Computed values

- rhombohedral Sn3SiGe [#160]: GGA-PBEsol ΔH_mix relative to Sn3Ge2 (R3m) and Sn3Si2 (R3m) 2.759 meV atom⁻¹